Simulation summary

With r²SCAN+rVV10, we obtain for the band of the symmetric Hf-O stretch of OH bonded to two Hf (mixed with the bend of OH bonded to two Hf; Hf-O stretch of OH bonded to two Hf; 2 modes per cell) at the reacting site after the step O-H* + HfBr4 → O-HfBr3* + HBr on hydroxylated (-111) surface of monoclinic HfO2 with 2.3 terminal OH/nm² and 2.3 bridging OH/nm² (1.3 nm² cell) (remark: such values missed their lab check in r2SCAN+rVV10; the product may have lower forms; less sure, as it couples to atoms that were held) a lowest harmonic frequency in the band of 487 cm⁻¹ and a highest harmonic normal-mode frequency within the band of 491 cm⁻¹.
Calculations on the band of the skeletal bend at CH bonded to two C (mixed with the C-C stretch of CH bonded to two C; the highest in wavenumber of 3 such; 2 modes per cell) at the reacting site after the step N-H* + SiPh(OMe)3 → N-SiPh(OMe)2* + MeOH on (0001)-oriented β-Si3N4 with 6.0 NH2 and 6.0 NH surface species per nm² (1.5 nm² cell) with r²SCAN+rVV10 (remark: such values missed their lab check in r2SCAN+rVV10; the product may have lower forms) yield a lowest harmonic frequency in the band of 1017 cm⁻¹ and a highest harmonic normal-mode frequency within the band of 1051 cm⁻¹.